Calculated properties

[HSE06] zinc-blende InP (F-43m), vacancy of In, in its lowest form at each charge: trace of the relaxation volume tensor for q = -2, EF at the VBM = -15.1 Å^3, relaxation volume ΔV_rel of the -2 charge state, Fermi energy at the conduction band edge = -43.5 Å^3, rate of change of the formation energy with equibiaxial tensile strain in (001), charge -2, Fermi level at the top of the valence band = 61 meV/%, strain sensitivity of the defect formation energy under [110] uniaxial tensile stress, signed minimum over orientations (q = -2, Fermi level at VBM) = 18 meV/%, formation energy change per unit tensile strain under [110] uniaxial stress, highest value over orientations, q = -2, EF at the valence band maximum = 42 meV/%
[PBE0-D3(BJ)/SMD//B3LYP-D4] aqueous cleavage of the Si-Si bond of SiH(OSiH3)2-SiH3 (a cluster model of silicon's native oxide) by F⁻, 3 added explicit waters, c(etchant) = 1 mol/L, along the associative path (remark: this method missed its lab check; no saddle was found, so a constrained structure stands in for it): ΔG(TS2, Si–Si cleavage) vs. separated reactants at 25 °C = 59.7 kJ mol⁻¹
[HSE06-D3//r2SCAN+rVV10] SiMe3(NEt2) adsorbed on Si(100)-(2×1), with one Cl on each dimer atom, adsorbed as the whole molecule, 0.85 per square nanometre (remark: not checked against measurements; the gap nearly closes, so it's sensitive to the cell and method): Ead (negative values indicate attraction to the surface) = -0.57 eV
[RPBE//r2SCAN+rVV10] MoS2 monolayer after replacement of 8.6 S/nm² with 2 O per S, reaction S(surface) + O2(g) → 2 O(surface) + 1/2 S2(g), in-plane supercell area: 1.40 nm2 (remark: not checked against measurements; a rebuilt layer, which a real surface needn't reach): ΔEr averaged over coverage from 0 to this value = -1.30 eV
[HSE06 ΔSCF on r2SCAN+rVV10 geometries] hydroxylated (001) surface of anatase TiO2 with 4.7 terminal OH groups per nm², Hf atom (in Cl3Hf; bonded to 3 Cl, and to 2 O of the surface) of the adsorbed product of the step O-H* + HfCl4 → O-HfCl3* + HCl, adsorption density 0.78 nm⁻² (remark: not checked against measurements; the real surface's full reconstruction is left out; the product may have lower forms; less sure for a transition metal in a compound): Hf 4f7/2 chemical shift referenced to the hafnium atom bonded to 4 Cl in the free HfCl4 molecule = -1.89 eV
[r2SCAN+rVV10 on rescaled PBEsol geometries] Cu (Fm-3m), kink in the [011]-oriented step on the (100) surface, derived from the unreconstructed high-index (29 -5 3) face with one kink every 10.1 Å and 9.1 Å wide terraces (remark: this method missed its lab check; not converged with the slab's thickness or the k-mesh): formation energy per kink = 139 meV, estimated mean separation of thermally excited kinks (25 °C, independent-kink approximation) = 29 nm, estimated mean separation of thermally excited kinks (200 °C, independent-kink approximation) = 4.1 nm, estimated mean separation of thermally excited kinks (400 °C, independent-kink approximation) = 1.6 nm
[RPBE//r2SCAN+rVV10] amorphous Al2O3 with 7.2 F per nm², reaction Al(PMe3)* + 3 F* → Al vacancy + AlF3(PMe3)(g) at a top Al atom (originally bonded to 2 O and 2 F), 1.11 nm² cell (remark: not checked against measurements; one patch of a glass that a learned potential made; the surface is metastable, as it has a lower form): desorption energy of the volatile etch product = 1.20 eV
[rev-vdW-DF2] NH2NH adsorbed on the Mo(110) surface precovered with 10.7 × 10^14 F atoms/cm², periodic surface cell of 1.12 square nanometres (remark: the layer has a lower arrangement that the search missed): shortest N-Mo distance (adsorbate N, surface Mo) = 2.12 Å, N–H bond length in the adsorbate = 1.03 Å, length of the N–N bond in the adsorbed state = 1.44 Å